compound & symmetry & method & E$_{f}$ [eV/atom] \\
\hline
Se6 Ti1 Zr2 & No. 164 & MACE-MPA-0 (machine-learned potential) & -1.00 \\